Simulation summary

tetragonal AgInS2 | HSE06 | calculated minimum direct band gap 1.52 eV | density 4.80 g/cm^3 | energy relative to the most stable decomposition products -63 meV atom⁻¹; vs experiment: band gap 1.9 eV (chalcopyrite, 298 K, low-temperature form), density 5 g/cm³ (chalcopyrite, low-temperature form)
body-centered cubic TeF6 | HSE06 | calculated minimum direct band gap 7.39 eV
half-Heusler ScAuSn, no spin | PBE | calculated minimum direct band gap 1.26 eV
Sr2MgIrO6 in No. 12 | HSE06 | calculated minimum direct band gap 1.76 eV
Rb2SeS4 in No. 12 | r2SCAN+rVV10 | calculated minimum direct band gap 1.93 eV
Na5Ag3F8 in R-3m | HSE06 | calculated minimum direct band gap 3.79 eV
TaSCl in P31m | r2SCAN+rVV10 | calculated minimum direct band gap 0.40 eV
Rb2MnSe2 in No. 72 | HSE06 | calculated minimum direct band gap 3.14 eV | density 3.78 g/cm^3
Ni3Ta2S8 in No. 12 | PBE | calculated minimum direct band gap 0.48 eV
Rb2ReN3 in No. 63 | PBE | calculated minimum direct band gap 0.65 eV
BeGeF4 in No. 20 | HSE06+D3 | calculated minimum direct band gap 6.50 eV | density 3.06 g/cm^3 | energy relative to the most stable decomposition products 62 meV atom⁻¹
LiTaO2F2 in I-4m2 | HSE06 | calculated minimum direct band gap 5.06 eV
dzharkenite (FeSe2) | r2SCAN | calculated minimum direct band gap 0.46 eV
CsRb2ScTa2O8 in P-3m1 | HSE06 | calculated minimum direct band gap 6.06 eV
Ca2Y2Fe3O9 in No. 1 | r2SCAN | calculated minimum direct band gap 0.56 eV
FeOsAs4 in No. 18 | HSE06 | calculated minimum direct band gap 1.38 eV